First-principles data

HfTeS [P3m1] by HSE -> calculated least direct gap 1.19 eV
NpRu2Si2 [I4/mmm] by GGA-PBE -> density 9.85 g/cm³, energy above competing phases -61 meV/atom, cohesive energy 6.16 eV/atom, states at Fermi level 0.75 per eV per atom